Calculated properties

Task: estimate the r2SCAN meta-GGA result for an oxygen-site vacancy complexed with a boron-on-magnesium substitution in rock salt MgO (charge 0, Cs symmetry, local vibrational mode: the 2nd highest of 2, an asymmetric O-B-O stretch) (remark: may lie within the host's longitudinal optical band).
Answer: fractional contribution of the defect's boron atom to the kinetic energy of the mode 0.45, fractional contribution to the mode's kinetic energy from the larger contributor of 2 oxygen atoms 1.52 Å from the defect's boron 0.13, kinetic energy distribution (KED) fraction for the more weakly contributing of 2 O atoms located 1.52 Å from the defect B 0.10, squared amplitude of the normalized mass-weighted eigenvector on a Mg atom 2.51 Å from the defect B 0.03 and angular deviation from ⟨110⟩ of the motion of the boron atom in the defect 5 °

Q: What does LAK with a full core hole on r2SCAN geometries give for an O atom (neighbours Zn at 1.98 Å (which has 4 O), In at 2.11 Å (5 O), In at 2.11 Å (6 O)) in amorphous indium gallium zinc oxide with an atomic ratio of In:Ga:Zn = 2:3:1 (defect-free, melt-quenched sample 8, broadened by 1 eV, energy scale aligned to the experimental peak of ZnO) (remark: such values missed their lab check; a learned potential made the glass)?
A: The oxygen K-edge XAS onset (0.25 Mb cross-section threshold) is 531.09 eV, the center of gravity of the O K-edge absorption from 528 to 548 eV is 538.09 eV, the E$_{peak}$ (O K-edge XAS, peak 1 of 4) is 532.2 eV, the O K-edge NEXAFS peak energy (2nd peak out of 4) is 535.8 eV, the O K-edge XANES peak position (peak 3 of 4) is 537.6 eV and the location of the 4th of 4 maxima in the O K-edge absorption cross-section is 540.1 eV.

Task: estimate the LAK on r2SCAN geometries result for anatase TiO$_2$ (I41/amd) with W/(W+Ti) = 6.25% (1.8×10²¹ cm⁻³) (periodically doped with neutral impurities, r2SCAN cell parameters from before doping, excluding SOC) (remark: not checked against measurements).
Answer: E$_F$ − E$_C$ (rigid-band approximation, undoped host at the same electron concentration) 0.596 eV and rigid-band density of states at the Fermi level of the undoped host at the same electron concentration 1.5e+22 per eV per cm³

Q: What does rev-vdW-DF2 give for the reaction SiI* → I* + Si* on Si-terminated Mo5Si3(110) (remark: this method missed its lab check; an earlier saddle may be higher)?
A: The forward activation barrier from the adsorbed reactant is 0.05 eV.

Task: estimate the r2SCAN meta-GGA result for one Br atom captured by the N monovacancy in HfN (Fm-3m, #225) (Br coordinated by 6 Hf and 12 N).
Answer: Br Bader charge -0.93 e and QTAIM atomic basin volume of Br 18.2 Å3

Q: What does LAK on r2SCAN geometries give for an O atom (of a hydroxyl; neighbours Ga at 1.88 Å (which has 4 O), Ga at 1.93 Å (5 O); H at 0.979 Å; 0.98 Å from the defect) at an O vacancy holding two H (charge +2; as one H on metal and a hydroxyl; the missing O was bonded to 3 Ga; nearest metals Ga at 1.9 Å, Ga at 2.3 Å, Ga at 2.5 Å, Ga at 2.7 Å and Ga at 2.9 Å) in amorphous Ga$_2$O$_3$ (remark: such values missed their lab check; a learned potential made the glass)?
A: The ¹⁷O quadrupolar coupling constant C_Q is 6.39 MHz and the quadrupolar asymmetry is 0.64.

Q: What does HSE06 on r2SCAN geometries give for a Zn atom (bonded to 4 O; 3.99 Å from the defect) at an O vacancy holding two H (charge +2; as one H on metal and a hydroxyl; the missing O was bonded to 1 In and 3 Zn; nearest metals Zn at 1.7 Å, In at 1.9 Å, Zn at 2.2 Å, Zn at 2.7 Å and In at 3.3 Å) in non-crystalline In-Zn oxide of metal composition In:Zn = 1:2 (remark: such values missed their lab check; a learned potential made the glass)?
A: The ⁶⁷Zn C_Q is 21.2 MHz.

Q: What does r2SCAN on r2SCAN+rVV10 geometries give for a Cl atom (in ClMoO2; bonded to Mo) of the adsorbed product of the step MoO2Cl2 → MoO2Cl* + Cl* on uncovered, distorted (100) face of TaN in its cubic phase (coverage = 0.65/nm2) (remark: the thin slab distorts; the surface is metastable, as it has a lower form; the program warned about the relaxation's electronic state; the product may have lower forms)?
A: The ground-state QTAIM charge of Cl is -0.54 e, the Bader charge on core-ionised Cl, counting the hole's positive charge is 0.02 e and the core-hole-induced increase in the adsorbate's Bader electron count (overestimates CT) is 0.79.

Q: What does r2SCAN+rVV10 on rev-vdW-DF2 geometries give for an ordered monolayer of the amine C18H39N (R-NH2 → RNH2*, R = octadecyl) on clean Ni(111) (grafting density 3.85 molecules/nm², 1 per simulation cell) (remark: not checked against measurements; uncertain by about 0.2 μB)?
A: The adsorption-induced change in the spin magnetic moment of the ferromagnetic slab is -0.3 μB per molecule.

Task: estimate the HSE06 on r2SCAN geometries result for an H atom (neighbours Ga at 1.76 Å (which has 4 O), In at 1.86 Å (5 O); nearest O at 2.38 and 2.53 Å) at interstitial H (charge -1; as H on metal; nearest metals Ga at 1.8 Å, In at 1.9 Å, In at 3.0 Å, In at 3.6 Å and In at 3.7 Å) in non-crystalline In-Ga oxide of metal composition In:Ga = 1:1 (remark: such values missed their lab check, which had only other elements; a learned potential made the glass; usually not the lowest form at this charge; includes a lasting rearrangement of the glass).
Answer: C_Q (e²qQ/h) of ²H 0.084 MHz and quadrupolar asymmetry 0.05

Task: estimate the DFT (PBEsol) result for the band of the antisymmetric C-H stretch of CH2 bonded to C and Mo (mixed with the antisymmetric C-H stretch of CH3 bonded to C; one mode per cell) at the reacting site after the step O-MoCl4* + AlEt3 → O-MoEtCl3* + AlEt2Cl (earlier: MoCl5 binds at O-H and loses Cl as HCl) on α-cristobalite SiO2(101) with 4.9 single silanols per nm² (1.6 nm² cell) (remark: another conformer than in r2SCAN+rVV10; the product may have lower forms).
Answer: mean length of the bonds involved in the stretch 1.104 angstrom

Task: estimate the r2SCAN ΔSCF result for an O atom (neighbours Ga at 1.91 Å (which has 3 O), Zn at 2.06 Å (4 O), In at 2.11 Å (5 O), In at 2.34 Å (6 O); 3.21 Å from the defect) at interstitial H (charge -1; as H on metal; nearest metals Ga at 1.6 Å, Zn at 1.8 Å, In at 2.5 Å, Zn at 2.7 Å and Ga at 3.1 Å) in amorphous indium gallium zinc oxide with an atomic ratio of In:Ga:Zn = 4:1:1 (remark: not checked against measurements; a learned potential made the glass; usually not the lowest form at this charge; includes a lasting rearrangement of the glass; without the cell's charged background, about 0.2 eV higher per unit of positive charge).
Answer: O 1s core-level binding energy shift relative to the O average in the defect-free film 0.35 eV

Q: What does PBE0-D3(BJ)/SMD//B3LYP-D4 give for the aqueous cleavage of the Ge-Ge bond of Ge(OH)2-Ge on an edge of a ten-atom cage cut from germanium and capped with H, as on a (100) face (a cluster model of germanium) by water (extra explicit H2O: 3, medium: pure water, mechanism: direct with no adduct) (remark: this method missed its lab check)?
A: The free energy of the pre-reaction complex with respect to the isolated reactants at 25 °C is 3.6 kJ/mol, the G(intermediate) − G(separated reactants) at 25 °C (bond broken, new group on the center) is 118.1 kJ/mol, the ΔG(separated reactants → TS2) at 25 °C (H transfer) is 118.9 kJ/mol and the relative Gibbs energy of the post-reaction complex (25 °C, separated reactants as zero) is 33.0 kJ/mol.

Task: estimate the ωB97M-V/SMD//B3LYP-D4 result for the aqueous cleavage of the Si-N bond of Si(NHSiH3)(OH)2-NHSiH3 (a cluster model of silicon nitride) by acid hydrolysis with H3O⁺ (3 further explicit waters, etchant at 1 mol/L, associative path) (remark: this method missed its lab check).
Answer: ΔE‡_el (separated reactants → TS1, Si-O bond formation) -35.9 kJ/mol and IM3 adduct electronic energy (vs. free reactants) -48.2 kJ/mol

Task: estimate the r2SCAN-D4//ωB97X-D3(BJ) result for the gas-phase protolysis TaH(NH2)2Cp2 + NH3 → Ta(NH2)3Cp2 + H2 (remark: the same calculation in ωB97M-V missed its lab check on activation energies).
Answer: activation enthalpy at 298 K relative to the separated reactants on the singlet surface 71.2 kJ/mol

Q: What does DFT (PBEsol) give for a single W adatom on W(110) with 25% of the surface-layer atoms replaced by Cr (remark: the added element's arrangement is assumed)?
A: The distance to the closest W atom at the transition state for the easiest surface hop is 2.38 angstrom, the z$_{TS}$ − z$_{top}$(clean) for the lowest-barrier hop is 1.87 angstrom, the q$_{Bader}$ at the saddle point of the easiest hop is -0.15 e and the absolute value of the Hirshfeld-projected spin moment on the adatom, easiest-hop TS is 0.00 Bohr magnetons.

Q: What does optB86b-vdW on r2SCAN geometries give for Os migration by the interstitial mechanism in TiB2 (P6/mmm) (remark: not checked against measurements; may not be converged with the cell's size)?
A: The highest saddle-point energy along the Os diffusion path relative to bulk Os is 12.56 eV.

Task: estimate the binary-encounter-Bethe (BEB) theory on G0W0 levels//ωB97X-D3(BJ) result for gaseous Si(O)HBr (name: bromohydridooxosilicon) (remark: not checked against measurements).
Answer: total ionisation cross section σ$_{ion}$ for 12 eV electrons 0.0889 Å², total ionisation cross section σ$_{ion}$ for 15 eV electrons 1.18 Å², total ionisation cross section σ$_{ion}$ for 20 eV electrons 3.30 Å², total ionisation cross section σ$_{ion}$ for 30 eV electrons 6.16 Å², total ionisation cross section σ$_{ion}$ for 50 eV electrons 8.41 Å² and total ionisation cross section σ$_{ion}$ for 70 eV electrons 8.82 Å²

Task: estimate the r2SCAN meta-GGA result for Al$_2$Pt (Fm-3m, #225) (fluorite, under uniaxial compressive stress in the [111] direction) (remark: past the first instability in r2SCAN).
Answer: smallest eigenvalue ρv² of the acoustic tensor under 8% compressive strain -2.1 GPa, smallest eigenvalue ρv² of the acoustic tensor under 14% compressive strain -33.2 GPa and smallest eigenvalue ρv² of the acoustic tensor under 22% compressive strain -64.0 GPa

Task: estimate the PBE0-D3(BJ) on r2SCAN+rVV10 geometries result for the reaction Al-N + CH3OH → Al-OCH3 + H-N of one molecule with one Al-N bond in a-AlN (for one representative 1.87 Å Al–N bond, attacked Al coordinated by 4 N, leaving N by 3 Al, at 110° and 114° to the breaking bond) (remark: the same calculation in r2SCAN+rVV10 missed its lab check on reaction energies; a learned potential made the glass; other bonds change too; the search is unsure in glasses with a metal; the molecule splits at another bond first; the attacked bond doesn't fully break).
Answer: reaction energy relative to the gas-phase molecule and the pristine glass (negative = exothermic) 3.64 eV

Q: What does ωB97M-V/SMD//B3LYP-D4 give for the aqueous cleavage of the Si-O bond of SiH(CH3)2-OSiH3 (a cluster model of a silylated oxide or low-k film) by F⁻ (3 further explicit waters, etchant at 1 mol/L, associative path) (remark: this method missed its lab check)?
A: The gas-phase electronic energy component of the Gibbs free energy of activation at 25 °C is -58.2 kJ/mol, the implicit solvation term in ΔG‡ (25 °C) is 59.2 kJ/mol, the ΔZPE‡ at 25 °C is 9.8 kJ/mol, the thermal enthalpy term in the activation free energy at 25 °C is -3.7 kJ/mol and the contribution of the entropy of activation to ΔG‡ at 25 °C (−TΔS‡) is 62.7 kJ/mol.

Q: What does harmonic transition-state theory on r2SCAN+rVV10//rev-vdW-DF2 give for the reaction of Al(CH$_3$CH(CH$_2$)CH$_3$)3* with ZrCl$_4$* to Al(CH$_3$CH(CH$_2$)CH$_3$)3Cl* + ZrCl$_3$* on the Al-terminated (110) face of D023 ZrAl$_3$ (remark: the same calculation in rev-vdW-DF2 missed its lab check on barriers; a reactant or product has no intact minimum)?
A: The log10(k$_{rev}$/s⁻¹) at 300 °C, per site at unit coverages is 3.6.

Task: estimate the DFT (PBEsol) result for In_4 on NH-terminated TiN(111), NH filling every site of the next N layer (most favorable adsorption geometry found, cluster unreacted with the surface) (remark: the same calculation in r2SCAN+rVV10 missed its lab check; an idealized termination).
Answer: average adatom–adatom binding energy per atom of the cluster, isolated-adatom reference (positive = attractive) -0.21 eV, reaction energy for cluster(N) → cluster(N−1) + isolated adatom, all adsorbed -0.26 eV, cohesive energy per atom of the adsorbed cluster, including its bonding to the surface, vs. free atoms (positive = bound) 1.89 eV and E$_{frag}$ (2 + 2 atoms, fragments adsorbed) -0.40 eV

Q: What does HSE06 hybrid DFT give for Ga substituting for As near the interface of Al$_2$O$_3$ on In$_{0.5}$Ga$_{0.5}$As(110) (0.7 Å into the In0.5Ga0.5As from interface 1, the upper (110) face of In0.5Ga0.5As against Al2O3, at a site bonded to 1 Al + 2 Ga + 1 In) (remark: one site in one model; one charge is only metastable; includes a wider rearrangement of the stack; this method missed its lab check)?
A: The ε(+2/+1) − E$_{VBM}$, In$_{0.5}$Ga$_{0.5}$As is -0.06 eV, the E$_C$ − E$_t$ (+2/+1, In$_{0.5}$Ga$_{0.5}$As) is 0.58 eV, the (+2/+1) charge transition level above the VBM of amorphous Al$_2$O$_3$ is 4.04 eV and the (+2/+1) charge transition level below the CBM of amorphous Al$_2$O$_3$ is 1.39 eV.